Relaxed structures from a DFT study of Ge on Al's site in Ga7AlAs8 (F-43m)

They can include metastable forms and reference structures, such as a clean host or a free molecule. Learned potentials proposed many of the starting structures, and made any amorphous part.

A periodic cell (Al3As32Ga28Ge, charge +1), relaxed in r2SCAN:
64
Lattice="0 11.3396 0 -11.3396 0 0 0 0 11.3396" pbc="T T T"
Ga -8.51 2.827 0.002
Al 0 5.66 -0.001
As -7.084 1.424 1.42
As -1.412 1.419 1.413
As -9.912 4.253 1.421
As -4.246 4.251 1.404
As -7.085 7.089 1.404
As -1.414 7.093 1.413
As -9.918 9.924 1.413
As -4.242 9.923 1.412
Ga -8.505 0.006 2.828
Ga -2.827 0 2.826
Ga -11.329 2.831 2.828
Ga -5.639 2.828 2.823
Ga -2.819 5.646 2.818
Ga -8.507 5.696 2.824
Ga -11.335 8.508 2.826
Ga -5.689 8.518 2.816
As -4.25 1.405 4.25
As -7.09 4.246 4.249
As -1.405 4.251 4.246
As -4.24 7.097 4.237
As -7.084 9.931 4.246
As -1.413 9.922 4.242
As -9.92 1.416 4.253
As -9.93 7.085 4.25
Ga -2.824 2.828 5.639
Ga -8.507 8.511 5.638
Ga -5.668 -0.001 5.668
Ga -8.512 2.824 5.695
Ga -11.337 5.668 5.668
Ge -5.66 5.675 5.66
Ga -2.818 8.517 5.687
Al 0 11.336 5.675
As -7.09 1.405 7.089
As -1.421 1.424 7.084
As -9.931 4.247 7.089
As -4.25 4.245 7.089
As -7.09 7.086 7.089
As -1.405 7.09 7.084
As -9.912 9.914 7.083
As -4.245 9.93 7.083
Ga -2.829 0.006 8.505
Ga -5.696 2.824 8.511
Ga -0.003 2.827 8.508
Ga -8.512 5.641 8.511
Ga -2.824 5.696 8.506
Ga -11.329 8.508 8.505
Ga -5.639 8.511 8.506
Ga -8.508 11.332 8.507
As -9.924 1.41 9.923
As -4.255 1.417 9.919
As -7.09 4.246 9.931
As -1.421 4.252 9.911
As -9.92 7.082 9.92
As -4.25 7.085 9.928
As -7.083 9.914 9.911
As -1.413 9.923 9.916
Ga -2.828 2.83 11.329
Ga -5.668 5.668 11.335
Ga -8.506 8.508 11.329
Ga -2.828 8.508 11.334
Al -5.676 11.336 11.338
Ga 0 11.337 11.338

A periodic cell (Al3As32Ga28Ge, charge -1), relaxed in r2SCAN with forces of up to 0.13 eV/Å left:
64
Lattice="0 11.3396 0 -11.3396 0 0 0 0 11.3396" pbc="T T T"
Ga -0.009 0.015 0.009
Ga -2.845 2.846 0.004
Ga -2.841 8.52 0.013
As -7.103 1.38 1.372
As -1.434 1.421 1.433
As -9.934 4.263 1.418
As -4.26 4.263 1.421
As -7.107 7.09 1.415
As -1.389 7.099 1.389
As -9.936 9.933 1.426
As -4.264 9.922 1.433
Ga -8.519 0.013 2.838
Ga -5.721 2.812 2.794
Ga -0.005 2.845 2.843
Ga -8.56 5.715 2.837
Ga -2.826 5.731 2.826
Ga -5.72 8.525 2.841
Ga -0.013 8.519 2.841
Ga -2.857 0.002 2.856
As -7.176 4.229 4.197
As -9.94 1.416 4.261
As -4.263 1.436 4.261
As -1.42 4.263 4.259
As -9.94 7.129 4.278
As -4.267 7.155 4.267
As -7.123 9.937 4.266
As -1.434 9.921 4.263
Ge -4.858 4.82 4.857
Ga -8.525 2.839 5.686
Ga -2.796 2.813 5.719
Ga -11.336 5.667 5.67
Ga -2.842 8.525 5.72
Al -11.324 11.309 5.673
Ga -5.665 11.337 5.664
Ga -8.456 8.465 5.756
As -6.956 6.986 6.954
As -7.09 1.422 7.09
As -1.373 1.381 7.101
As -9.916 4.277 7.109
As -1.416 7.09 7.107
As -9.913 9.921 7.101
As -4.268 9.937 7.124
As -4.198 4.23 7.176
Ga -8.447 5.772 8.447
Ga -8.516 0.014 8.514
Ga -2.838 0.013 8.518
Ga -11.338 2.85 8.505
Ga -5.686 2.838 8.524
Ga -5.758 8.464 8.456
Ga 0.001 8.52 8.518
Ga -2.838 5.715 8.559
As -9.934 1.436 9.934
As -4.261 1.416 9.939
As -7.108 4.277 9.916
As -1.419 4.263 9.932
As -9.921 7.097 9.92
As -4.279 7.129 9.94
As -7.102 9.921 9.911
As -1.425 9.934 9.936
Ga -8.507 2.85 11.337
Al -11.325 5.67 11.324
Ga -5.671 5.667 11.336
Ga -8.518 8.52 11.337
Al -5.675 11.309 11.322

A periodic cell (Al3As32Ga28Ge, atomic moments summing to 0.6 μB), relaxed in r2SCAN with forces of up to 0.11 eV/Å left:
64
Lattice="0 11.3396 0 -11.3396 0 0 0 0 11.3396" pbc="T T T"
Al -0.004 5.657 0.003
Ga -2.834 8.503 0.003
Al -5.679 11.332 0.002
As -7.086 1.421 1.405
As -1.415 1.414 1.415
As -4.244 4.247 1.401
As -9.915 4.25 1.405
As -7.089 7.091 1.401
As -1.418 7.084 1.417
As -9.922 9.921 1.415
As -4.252 9.919 1.417
Ga -8.506 0.006 2.826
Ga -11.328 2.829 2.826
Ga -5.651 2.817 2.815
Ga -2.832 5.642 2.83
Ga -8.519 5.685 2.816
Ga -5.693 8.504 2.83
Ga -0.004 8.503 2.832
Ga -2.833 11.332 2.832
As -4.249 1.411 4.248
As -7.091 4.244 4.21
As -1.403 4.247 4.243
As -9.925 7.087 4.249
As -4.247 7.09 4.245
As -7.088 9.933 4.244
As -9.922 1.413 4.252
As -1.417 9.919 4.252
Ga -8.507 2.83 5.673
Ga -2.816 2.816 5.65
Ga -11.338 5.668 5.668
Ge -5.683 5.652 5.683
Ga -8.518 8.519 5.651
Ga -2.831 8.503 5.691
Ga -5.668 11.338 5.668
Al -0.003 11.332 5.678
As -7.082 1.42 7.081
As -1.405 1.421 7.086
As -4.21 4.243 7.091
As -9.917 4.256 7.081
As -7.091 7.125 7.091
As -1.403 7.091 7.088
As -9.915 9.929 7.085
As -4.244 9.932 7.087
Ga -8.504 0.002 8.503
Ga -2.826 0.006 8.506
Ga -11.333 2.832 8.503
Ga -5.675 2.83 8.506
Ga -8.506 5.662 8.506
Ga -2.817 5.684 8.518
Ga -11.329 8.509 8.507
Ga -5.652 8.519 8.517
As -9.919 1.417 9.918
As -4.253 1.413 9.922
As -1.405 4.25 9.914
As -7.081 4.256 9.917
As -9.923 7.082 9.923
As -4.25 7.087 9.923
As -7.086 9.93 9.914
As -1.416 9.92 9.921
Ga -11.337 -0.001 11.336
Ga -8.504 2.832 11.332
Ga -2.826 2.829 11.328
Ga -5.668 5.668 11.337
Ga -8.508 8.51 11.328

A periodic cell (Al3As32Ga28Ge, charge -1), relaxed in r2SCAN with forces of up to 0.16 eV/Å left:
64
Lattice="0 11.3396 0 -11.3396 0 0 0 0 11.3396" pbc="T T T"
Al -0.016 5.659 0.013
Al -5.656 11.304 0.01
As -7.064 1.415 1.374
As -1.387 1.417 1.385
As -9.892 4.25 1.366
As -4.204 4.267 1.376
As -7.046 7.111 1.379
As -1.423 7.083 1.418
As -9.904 9.922 1.385
As -4.235 9.898 1.421
Ga -8.486 0.004 2.794
Ga -11.306 2.836 2.792
Ga -5.622 2.829 2.76
Ga -8.489 5.695 2.763
Ga -11.329 8.509 2.804
Ga -2.809 11.337 2.803
Ga -2.886 5.728 2.882
Ga -5.577 8.427 2.883
As -7.114 4.203 4.114
As -9.948 1.37 4.217
As -4.222 1.425 4.219
As -1.38 4.269 4.198
As -9.892 7.099 4.219
As -7.046 9.936 4.196
As -1.424 9.898 4.228
As -4.401 6.906 4.398
Ga -5.645 0.001 5.639
Ga -8.51 2.808 5.585
Ga -2.763 2.83 5.618
Ga -11.314 5.673 5.64
Ga -2.886 8.428 5.571
Ga -8.487 8.558 5.618
Al -0.013 11.303 5.648
Ge -6.382 4.937 6.379
As -7.044 1.441 7.043
As -9.879 4.269 7.044
As -1.385 7.111 7.042
As -4.198 9.937 7.04
As -1.377 1.413 7.057
As -4.115 4.204 7.109
As -7.113 7.204 7.111
As -9.902 9.941 7.06
Ga -8.456 0.017 8.453
Ga -2.799 0.004 8.481
Ga -11.291 2.845 8.454
Ga -5.587 2.81 8.508
Ga -8.51 5.731 8.505
Ga -2.764 5.693 8.489
Ga -11.309 8.508 8.477
Ga -5.619 8.561 8.483
As -9.885 1.42 9.881
As -4.223 1.369 9.944
As -1.37 4.247 9.892
As -7.048 4.272 9.874
As -9.95 7.089 9.947
As -4.222 7.099 9.888
As -7.065 9.939 9.899
As -1.39 9.92 9.896
Ga -11.309 0.005 11.302
Ga -8.459 2.846 11.285
Ga -2.798 2.833 11.304
Ga -5.643 5.674 11.31
Ga -8.485 8.511 11.306
Ga -2.811 8.511 11.326

A periodic cell (Al7As64Ga56Ge, atomic moments summing to 0.6 μB), relaxed in r2SCAN:
128
Lattice="-11.3396 0 11.3396 0 11.3396 11.3396 -11.3396 11.3396 0" pbc="T T T"
As -1.418 1.417 1.417
As -4.255 4.248 1.417
As -7.093 7.086 1.417
As -9.921 9.921 1.421
Ga -5.672 2.833 2.84
Ga -2.837 5.665 2.839
Ga -5.672 8.502 2.834
Ga -8.508 11.339 2.836
Ga -11.337 14.17 2.837
As -4.249 1.413 4.25
As -9.925 7.088 4.247
As -1.416 4.246 4.255
As -7.084 4.254 4.258
As -4.252 7.086 4.252
As -12.746 9.93 4.253
As -7.09 9.92 4.253
As -9.925 12.75 4.255
Ga -5.671 0.004 5.671
Ga -8.502 2.834 5.67
Ga -2.84 2.834 5.673
Ga -11.336 5.668 5.667
Al -5.671 5.676 5.669
Ga -14.159 8.516 5.663
Ga -8.508 8.501 5.671
Ga -2.834 8.5 5.673
Al -11.343 11.345 5.668
Ga -5.672 11.335 5.67
Ga -8.52 14.159 5.683
Ga -11.343 17.007 5.674
As -7.092 1.412 7.093
As -9.926 4.246 7.089
As -4.259 4.255 7.083
As -12.754 7.087 7.083
As -7.089 7.085 7.089
As -1.416 7.085 7.094
As -15.6 9.913 7.083
As -9.93 9.922 7.079
As -4.254 9.92 7.09
As -7.096 12.742 7.093
As -12.762 12.752 7.085
As -9.929 15.589 7.094
Ga -5.668 2.834 8.502
Ga -14.179 5.679 8.503
Ga -8.504 5.665 8.504
Ga -17.021 8.517 8.523
Ga -11.336 8.506 8.505
Ga -5.67 8.5 8.508
Ga -14.18 11.338 8.5
Ga -8.511 11.324 8.511
Ga -2.837 11.341 8.508
Ga -11.352 14.174 8.506
Ga -5.689 14.17 8.508
Ga -14.176 17.003 8.505
Ga -8.545 17.008 8.544
Ga -11.339 19.844 8.512
As -9.928 1.415 9.925
As -7.089 4.245 9.925
As -12.759 4.257 9.924
As -15.597 7.09 9.927
As -9.919 7.085 9.921
As -4.247 7.087 9.925
As -18.429 9.932 9.938
As -12.757 9.924 9.921
As -7.082 9.919 9.929
As -1.421 9.923 9.921
As -15.594 12.754 9.919
As -9.922 12.76 9.919
As -4.259 12.758 9.919
As -12.754 15.598 9.928
As -7.097 15.589 9.93
As -9.941 18.432 9.943
Al -11.342 5.679 11.34
Ga -5.668 5.667 11.335
Ga -14.174 8.507 11.343
Ga -8.503 8.503 11.341
Al -17.011 11.346 11.339
Ga -11.339 11.344 11.337
Al -5.671 11.345 11.34
Ga -19.847 14.169 11.345
Ga -14.174 14.174 11.33
Ga -2.837 14.171 11.337
Al -11.343 17.02 11.34
Ga -5.675 17.008 11.343
Ga -14.172 19.845 11.344
Ga -8.511 19.845 11.34
Ga -11.342 22.673 11.344
Ga -8.509 14.172 11.351
As -4.255 9.928 12.749
As -12.74 18.433 12.741
As -9.928 4.255 12.755
As -12.761 7.085 12.762
As -7.081 7.082 12.759
As -15.601 9.921 12.752
As -9.922 9.923 12.756
As -18.428 12.748 12.756
As -12.756 12.759 12.755
As -7.086 12.752 12.763
As -15.589 15.59 12.753
As -9.929 15.599 12.752
Ga -14.137 17.007 14.137
Ga -11.34 8.505 14.176
Ga -14.168 11.325 14.167
Ga -8.5 11.334 14.181
Ga -16.999 14.158 14.162
Ga -11.329 14.172 14.171
Ga -19.845 17.009 14.177
Ga -8.506 17.003 14.176
Ga -16.998 19.846 14.168
Ga -11.344 19.846 14.172
Ga -14.172 22.672 14.173
As -15.512 18.445 15.53
As -9.923 7.085 15.599
As -12.753 9.918 15.599
As -7.081 9.91 15.601
As -15.588 12.74 15.585
As -9.917 12.753 15.594
As -18.448 15.538 15.575
As -12.75 15.589 15.586
Ga -8.516 8.51 17.024
Al -11.342 11.346 17.009
Ga -14.171 14.168 16.992
Ge -17.022 17.051 16.996
As -9.936 9.93 18.428
As -12.762 12.755 18.424
As -15.585 15.565 18.434
As -18.495 18.448 18.509
Ga -11.347 14.17 19.847
Ga -19.849 22.672 19.85

A periodic cell (Al7As64Ga56Ge, charge +1), relaxed in r2SCAN:
128
Lattice="-11.3396 0 11.3396 0 11.3396 11.3396 -11.3396 11.3396 0" pbc="T T T"
Ga -2.837 2.836 0.003
Ga -5.67 5.669 0.012
Ga -8.502 8.501 0.002
Ga -11.34 11.337 0.001
As -1.417 1.416 1.418
As -4.252 4.251 1.423
As -7.087 7.086 1.422
As -9.922 9.921 1.418
Ga -2.838 0.001 2.838
Ga -0.002 2.837 2.837
Ga -11.338 8.501 2.838
Ga -8.503 11.337 2.837
As -12.758 9.921 4.25
As -4.253 1.422 4.253
As -7.086 4.254 4.254
As -1.423 4.252 4.252
As -9.918 7.087 4.254
As -4.255 7.085 4.255
As -7.088 9.917 4.253
As -9.92 12.76 4.251
Ga -5.67 0.01 5.67
Ga -11.329 5.669 5.67
Al -5.67 5.669 5.67
Ga -0.011 5.669 5.67
Ga -14.162 8.517 5.696
Ga -8.505 8.504 5.677
Al -11.339 11.34 5.673
Ga -5.67 11.327 5.67
Ga -14.176 14.175 5.676
Ga -8.516 14.162 5.698
As -7.087 1.422 7.087
As -9.918 4.252 7.088
As -4.254 4.255 7.086
As -12.746 7.088 7.088
As -7.085 7.085 7.085
As -1.422 7.087 7.087
As -15.591 9.933 7.089
As -9.925 9.925 7.087
As -4.253 9.917 7.089
As -7.088 12.744 7.089
As -12.755 12.755 7.085
As -9.935 15.59 7.089
Ga -8.502 0.002 8.502
Ga -11.337 2.836 8.503
Ga -14.163 5.697 8.517
Ga -8.504 5.677 8.504
Ga -16.982 8.517 8.519
Ga -11.332 8.511 8.511
Ga -5.677 8.504 8.505
Ga -0.002 8.501 8.502
Ga -14.169 11.349 8.51
Ga -8.512 11.332 8.511
Ga -2.837 11.337 8.503
Ga -17.003 14.176 8.504
Ga -11.349 14.168 8.512
Ga -5.698 14.163 8.516
Ga -14.176 17.004 8.504
Ga -8.517 16.98 8.517
As -9.924 1.415 9.924
As -12.76 4.249 9.92
As -7.088 4.252 9.918
As -15.591 7.088 9.935
As -9.926 7.085 9.925
As -4.254 7.087 9.918
As -18.431 9.921 9.921
As -12.757 9.924 9.922
As -7.087 9.925 9.924
As -1.418 9.921 9.923
As -15.595 12.755 9.925
As -9.924 12.757 9.924
As -4.251 12.76 9.92
As -12.757 15.594 9.924
As -7.089 15.59 9.935
As -9.921 18.429 9.921
Ga -8.503 2.837 11.337
Al -11.34 5.67 11.34
Ga -5.67 5.669 11.329
Ga -14.168 8.512 11.348
Ga -8.511 8.511 11.332
Ga -2.838 8.502 11.338
Al -17.006 11.339 11.34
Ga -11.34 11.34 11.339
Al -5.673 11.34 11.339
Ga -14.169 14.169 11.332
Ga -8.512 14.168 11.349
Al -11.339 17.005 11.339
As -7.089 7.088 12.746
As -15.591 15.591 12.746
As -9.92 4.249 12.76
As -12.755 7.085 12.754
As -15.593 9.924 12.756
As -9.923 9.925 12.756
As -4.25 9.921 12.759
As -18.43 12.757 12.757
As -12.756 12.757 12.755
As -7.085 12.755 12.754
As -9.924 15.594 12.756
As -12.757 18.429 12.757
Ga -14.175 5.676 14.175
Ga -8.517 5.697 14.163
Ga -17.004 8.504 14.176
Ga -11.348 8.512 14.168
Ga -5.696 8.516 14.162
Ga -14.168 11.332 14.168
Ga -8.511 11.349 14.169
Ga -16.982 14.16 14.161
Ga -11.332 14.169 14.169
Ga -5.677 14.175 14.176
Ga -14.161 16.982 14.161
Ga -8.504 17.004 14.176
As -9.935 7.088 15.59
As -12.756 9.924 15.593
As -7.088 9.933 15.59
As -15.592 12.744 15.592
As -9.926 12.755 15.594
As -18.429 15.586 15.587
As -12.747 15.591 15.591
As -15.589 18.427 15.59
Ga -14.175 8.504 17.004
Ga -8.518 8.517 16.982
Al -11.34 11.339 17.006
Ga -14.161 14.16 16.982
Ga -8.504 14.175 17.003
Ge -17.013 17.01 17.012
As -9.921 9.92 18.431
As -12.758 12.758 18.43
As -15.587 15.587 18.428
As -18.432 18.433 18.433

A periodic cell (Al7As64Ga56Ge, charge -1), relaxed in r2SCAN:
128
Lattice="-11.3396 0 11.3396 0 11.3396 11.3396 -11.3396 11.3396 0" pbc="T T T"
As -1.416 1.422 1.415
As -4.247 4.257 1.41
As -7.084 7.094 1.412
As -9.92 9.927 1.416
Ga -5.663 2.837 2.833
Ga -8.505 5.677 2.834
As -4.25 1.413 4.249
As -7.083 4.257 4.249
As -1.411 4.256 4.246
As -9.93 7.092 4.249
As -4.249 7.091 4.249
As -7.084 9.93 4.246
As -9.96 12.722 4.243
As -12.772 9.912 4.258
Ga -8.503 2.837 5.666
Ga -2.833 2.836 5.662
Al -5.666 5.673 5.666
Ga -8.504 8.506 5.663
Al -11.362 11.318 5.666
As -7.081 1.418 7.081
As -9.922 4.259 7.083
As -4.249 4.258 7.083
As -12.763 7.121 7.054
As -7.082 7.09 7.083
As -1.411 7.093 7.084
As -15.561 9.912 7.054
As -9.919 9.925 7.082
As -4.246 9.929 7.084
As -12.755 12.761 7.082
As -7.081 12.765 7.08
As -9.911 15.599 7.081
Ga -8.504 0.005 8.503
Ga -11.343 2.842 8.501
Ga -5.666 2.838 8.503
Ga -14.141 5.702 8.495
Ga -8.504 5.675 8.504
Ga -2.834 5.677 8.505
Ga -16.981 8.54 8.5
Ga -11.338 8.502 8.49
Ga -5.663 8.507 8.504
Ga -14.176 11.338 8.489
Ga -8.492 11.34 8.492
Ga -11.336 14.187 8.492
As -9.922 1.425 9.92
As -12.753 4.262 9.922
As -7.083 4.259 9.922
As -15.586 7.092 9.916
As -9.923 7.091 9.923
As -4.249 7.092 9.93
As -18.422 9.933 9.922
As -12.75 9.928 9.913
As -7.083 9.924 9.919
As -1.417 9.928 9.92
As -15.589 12.758 9.919
As -9.91 12.767 9.911
As -12.755 15.597 9.919
As -7.08 15.598 9.911
As -4.244 12.721 9.961
As -9.957 18.439 9.956
Ga -11.338 0.006 11.337
Ga -14.167 2.834 11.334
Ga -8.502 2.841 11.341
Al -11.338 5.67 11.337
Ga -19.847 8.514 11.335
Ga -14.169 8.509 11.331
Ga -8.49 8.501 11.339
Al -17.009 11.344 11.337
Ga -11.328 11.346 11.329
Ga -14.176 14.187 11.338
Ga -8.491 14.187 11.336
Al -5.668 11.318 11.361
Ga -17.007 17.01 11.353
Al -11.359 17.015 11.359
Ga -14.169 19.853 11.354
As -12.747 12.764 12.748
As -9.923 4.261 12.752
As -12.751 7.093 12.751
As -7.054 7.12 12.764
As -15.584 9.928 12.75
As -9.912 9.927 12.751
As -4.258 9.912 12.771
As -18.419 12.759 12.751
As -7.082 12.761 12.755
As -15.557 15.625 12.766
As -9.918 15.598 12.754
As -12.769 18.422 12.768
Ga -8.497 5.701 14.14
Ga -16.978 14.183 14.142
Ga -11.334 2.834 14.166
Ga -14.168 5.675 14.168
Ga -17.003 8.512 14.168
Ga -11.331 8.508 14.169
Ga -19.847 11.347 14.168
Ga -14.167 11.346 14.168
Ga -8.489 11.339 14.177
Ga -11.337 14.188 14.175
Ga -16.897 19.768 14.249
Ga -11.354 19.853 14.168
Ga -14.168 22.668 14.167
Ga -14.251 17.126 14.252
As -18.452 15.57 15.508
As -9.915 7.091 15.587
As -12.75 9.928 15.585
As -7.054 9.913 15.56
As -15.585 12.762 15.584
As -9.92 12.757 15.589
As -12.765 15.624 15.556
As -15.769 18.256 15.767
Ga -14.249 19.767 16.896
Ga -14.167 8.512 17.004
Ga -8.5 8.541 16.98
Ga -17.008 11.347 17.008
Al -11.338 11.344 17.008
Ga -19.863 14.152 16.957
Ga -14.142 14.184 16.977
Ga -22.672 17.01 17.01
Ga -11.352 17.01 17.007
Ga -17.008 22.667 17.008
Ge -17.824 16.198 17.823
As -9.923 9.933 18.422
As -12.752 12.76 18.418
As -18.449 18.516 18.447
As -15.509 15.57 18.452
Ga -11.336 8.515 19.847
Ga -14.168 11.348 19.846
Ga -16.957 14.152 19.863
Ga -19.861 17.062 19.863
Ga -17.01 17.011 22.672

A periodic cell (Al3As32Ga28Ge, charge +1), relaxed in HSE06 with forces of up to 0.12 eV/Å left:
64
Lattice="0 11.3396 0 -11.3396 0 0 0 0 11.3396" pbc="T T T"
Ga -8.51 2.827 0.002
Al 0 5.66 -0.001
As -7.084 1.424 1.42
As -1.412 1.419 1.413
As -9.912 4.253 1.421
As -4.246 4.251 1.404
As -7.085 7.089 1.404
As -1.414 7.093 1.413
As -9.918 9.924 1.413
As -4.242 9.923 1.412
Ga -8.505 0.006 2.828
Ga -2.827 0 2.826
Ga -11.329 2.831 2.828
Ga -5.639 2.828 2.823
Ga -2.819 5.646 2.818
Ga -8.507 5.696 2.824
Ga -11.335 8.508 2.826
Ga -5.689 8.518 2.816
As -4.25 1.405 4.25
As -7.09 4.246 4.249
As -1.405 4.251 4.246
As -4.24 7.097 4.237
As -7.084 9.931 4.246
As -1.413 9.922 4.242
As -9.92 1.416 4.253
As -9.93 7.085 4.25
Ga -2.824 2.828 5.639
Ga -8.507 8.511 5.638
Ga -5.668 -0.001 5.668
Ga -8.512 2.824 5.695
Ga -11.337 5.668 5.668
Ge -5.66 5.675 5.66
Ga -2.818 8.517 5.687
Al 0 11.336 5.675
As -7.09 1.405 7.089
As -1.421 1.424 7.084
As -9.931 4.247 7.089
As -4.25 4.245 7.089
As -7.09 7.086 7.089
As -1.405 7.09 7.084
As -9.912 9.914 7.083
As -4.245 9.93 7.083
Ga -2.829 0.006 8.505
Ga -5.696 2.824 8.511
Ga -0.003 2.827 8.508
Ga -8.512 5.641 8.511
Ga -2.824 5.696 8.506
Ga -11.329 8.508 8.505
Ga -5.639 8.511 8.506
Ga -8.508 11.332 8.507
As -9.924 1.41 9.923
As -4.255 1.417 9.919
As -7.09 4.246 9.931
As -1.421 4.252 9.911
As -9.92 7.082 9.92
As -4.25 7.085 9.928
As -7.083 9.914 9.911
As -1.413 9.923 9.916
Ga -2.828 2.83 11.329
Ga -5.668 5.668 11.335
Ga -8.506 8.508 11.329
Ga -2.828 8.508 11.334
Al -5.676 11.336 11.338
Ga 0 11.337 11.338

A periodic cell (Al3As32Ga28Ge, net moment 1 μB), relaxed in HSE06:
64
Lattice="0 11.3396 0 -11.3396 0 0 0 0 11.3396" pbc="T T T"
Al -0.006 5.664 0.005
Ga -2.829 8.507 0.002
Al -5.672 11.33 0.006
As -7.09 1.408 1.397
As -1.414 1.419 1.413
As -9.928 4.246 1.397
As -4.25 4.249 1.406
As -7.086 7.087 1.406
As -1.422 7.084 1.422
As -9.916 9.922 1.413
As -4.252 9.913 1.421
Ga -8.506 0.007 2.831
Ga -11.33 2.83 2.831
Ga -5.658 2.808 2.804
Ga -2.837 5.646 2.837
Ga -8.527 5.678 2.804
Ga -5.689 8.498 2.838
Ga -0.002 8.507 2.828
Ga -2.829 11.333 2.828
As -4.245 1.414 4.245
As -7.092 4.243 4.18
As -9.922 7.09 4.244
As -7.088 9.929 4.25
As -9.921 1.415 4.26
As -1.406 4.249 4.25
As -4.265 7.07 4.263
As -1.423 9.913 4.251
Ga -5.667 0.004 5.666
Ga -8.495 2.839 5.661
Ga -2.805 2.808 5.658
Ge -5.704 5.632 5.703
Ga -11.332 5.669 5.667
Ga -8.528 8.53 5.657
Ga -2.839 8.498 5.688
Al -0.006 11.329 5.671
As -7.081 1.425 7.081
As -1.396 1.408 7.089
As -4.181 4.242 7.092
As -9.909 4.254 7.081
As -1.407 7.086 7.086
As -7.094 7.155 7.093
As -9.928 9.939 7.089
As -4.251 9.93 7.087
Ga -8.502 0.005 8.501
Ga -2.831 0.006 8.504
Ga -11.331 2.834 8.501
Ga -5.661 2.839 8.495
Ga -8.497 5.675 8.496
Ga -2.805 5.677 8.527
Ga -11.33 8.504 8.504
Ga -5.658 8.53 8.527
As -9.918 1.418 9.918
As -4.259 1.413 9.92
As -1.397 4.246 9.928
As -7.082 4.254 9.908
As -9.922 7.077 9.921
As -4.246 7.09 9.922
As -7.09 9.939 9.927
As -1.413 9.922 9.916
Ga -11.336 -0.001 11.336
Ga -8.502 2.835 11.331
Ga -2.832 2.83 11.328
Ga -5.668 5.668 11.331
Ga -8.505 8.504 11.328

A periodic cell (Al3As32Ga28Ge, charge -1), relaxed in HSE06:
64
Lattice="0 11.3396 0 -11.3396 0 0 0 0 11.3396" pbc="T T T"
Al -0.012 5.665 0.008
Al -5.65 11.304 0.008
As -7.06 1.417 1.372
As -1.391 1.416 1.387
As -9.898 4.256 1.373
As -4.196 4.28 1.384
As -7.036 7.119 1.384
As -1.423 7.079 1.419
As -9.899 9.925 1.387
As -4.237 9.892 1.419
Ga -8.478 0.003 2.798
Ga -11.312 2.837 2.798
Ga -5.617 2.833 2.76
Ga -8.483 5.699 2.76
Ga -11.328 8.508 2.803
Ga -2.808 11.328 2.803
Ga -2.9 5.757 2.896
Ga -5.558 8.416 2.895
As -7.104 4.211 4.118
As -9.946 1.369 4.217
As -4.221 1.422 4.217
As -1.388 4.28 4.191
As -9.893 7.094 4.217
As -7.036 9.927 4.191
As -1.423 9.892 4.233
As -4.43 6.886 4.426
Ga -8.508 2.808 5.582
Ga -2.764 2.833 5.613
Ga -11.317 5.671 5.64
Ga -2.899 8.416 5.554
Ga -8.483 8.552 5.612
Ga -5.644 11.338 5.64
Al -0.012 11.303 5.646
Ge -6.403 4.913 6.399
As -7.048 1.44 7.044
As -9.876 4.267 7.044
As -1.388 7.12 7.032
As -4.196 9.927 7.032
As -1.376 1.417 7.056
As -4.121 4.212 7.1
As -7.105 7.194 7.1
As -9.898 9.939 7.056
Ga -8.463 0.018 8.459
Ga -2.802 0.003 8.474
Ga -5.585 2.808 8.503
Ga -11.298 2.853 8.459
Ga -8.508 5.729 8.503
Ga -2.763 5.699 8.479
Ga -11.312 8.513 8.474
Ga -5.617 8.552 8.479
As -9.888 1.428 9.884
As -4.221 1.369 9.942
As -7.047 4.267 9.871
As -1.377 4.256 9.895
As -9.946 7.094 9.942
As -4.221 7.095 9.889
As -7.06 9.939 9.895
As -1.391 9.924 9.895
Ga -11.308 0.007 11.304
Ga -2.802 2.837 11.308
Ga -8.463 2.853 11.293
Ga -5.644 5.672 11.312
Ga -8.478 8.513 11.308
Ga -2.808 8.508 11.323

A periodic cell (Al3As32Ga28Ge, charge +1), relaxed in DD-RSH-CAM:
64
Lattice="0 11.3396 0 -11.3396 0 0 0 0 11.3396" pbc="T T T"
Ga -8.51 2.827 0.003
Al 0.001 5.661 -0.001
As -7.079 1.418 1.415
As -1.412 1.419 1.412
As -9.918 4.257 1.416
As -4.246 4.252 1.403
As -7.084 7.089 1.403
As -1.41 7.087 1.409
As -9.918 9.925 1.412
As -4.248 9.927 1.408
Ga -8.506 0.006 2.829
Ga -2.826 -0.001 2.826
Ga -11.33 2.83 2.829
Ga -5.64 2.828 2.823
Ga -2.82 5.646 2.819
Ga -8.506 5.695 2.824
Ga -11.336 8.508 2.826
Ga -5.69 8.517 2.817
As -4.249 1.407 4.248
As -1.405 4.252 4.246
As -9.929 7.086 4.249
As -4.243 7.093 4.241
As -7.083 9.931 4.246
As -1.408 9.927 4.248
As -9.923 1.413 4.257
As -7.085 4.25 4.255
Ga -2.824 2.828 5.639
Ga -8.507 8.511 5.638
Ga -5.668 0 5.668
Ga -8.513 2.823 5.695
Ga -11.337 5.668 5.668
Ge -5.66 5.675 5.66
Ga -2.819 8.516 5.688
Al 0.001 11.336 5.675
As -7.089 1.405 7.088
As -1.417 1.418 7.08
As -9.931 4.247 7.088
As -4.256 4.25 7.085
As -7.085 7.08 7.084
As -1.404 7.09 7.083
As -9.918 9.919 7.078
As -4.246 9.931 7.082
Ga -2.83 0.006 8.506
Ga -5.697 2.823 8.512
Ga -0.004 2.827 8.508
Ga -8.513 5.64 8.512
Ga -2.824 5.695 8.506
Ga -11.33 8.507 8.506
Ga -5.64 8.511 8.506
Ga -8.508 11.331 8.507
As -9.923 1.412 9.922
As -4.258 1.414 9.922
As -7.089 4.247 9.931
As -1.417 4.257 9.918
As -9.923 7.079 9.923
As -4.249 7.086 9.927
As -7.079 9.919 9.917
As -1.413 9.924 9.916
Ga -2.829 2.829 11.329
Ga -5.668 5.668 11.335
Ga -8.506 8.508 11.329
Ga -2.827 8.508 11.335
Al -5.675 11.336 11.338
Ga 0 11.337 11.338
